Calculations on the ZrAu(101) surface (P4/mmm, No. 123) (thickness t = 9.8 Å) with SCAN+rVV10 yield a work function of 4.33 eV.
With hybrid DFT (HSE06), we obtain for the Ti2BN(001) surface (Cmcm, No. 63) (thickness t = 6.0 Å) a work function of 3.42 eV.
With GAM, we obtain for the Pt4Cu5(001) surface (I4/mmm, No. 139) (thickness t = 5.7 Å) a work function of 4.99 eV.
Calculations on the W2IrRh(100) surface (I4/mmm, No. 139) (thickness t = 9.7 Å) with DFT (LDA) yield a work function of 4.97 eV.
With r2SCAN+rVV10, we obtain for the (010) surface of Mg5Sn2 (Ibam) (14.1 Å film) a work function of 3.79 eV.
With r2SCAN+SOC, we obtain for the Au2SnBi(100) surface (Pmmn, No. 59) (thickness t = 8.8 Å) a work function of 4.42 eV.
Calculations on a (11-20) film of BaAuSn (~12 Å thick) with DFT-PBEsol yield a work function of 3.54 eV.
With DFT-PBEsol, we obtain for the ordered GaP0.5As0.5(010) surface (P21/m, No. 11) (thickness t = 5.9 Å) (remark: doubtful) a work function of 4.84 eV.
With DFT-PBEsol, we obtain for the (10-10) surface of LaNi2Ga (P63/mmc) (3.6 Å film) a work function of 3.10 eV.
Calculations on the LaYCu2(110) surface (Fm-3m, No. 225) (thickness t = 7.5 Å) with hybrid DFT (HSE06) yield a work function of 2.96 eV.
Calculations on a (001) film of Pt4NiCu4 (around 7 Å in thickness, indices relative to the ordered structure's axes) with DFT-PBEsol yield a work function of 5.22 eV.
Calculations on a (100) film of YRu2GeSi (~8 Å thick) with DFT (r2SCAN) yield a work function of 4.43 eV.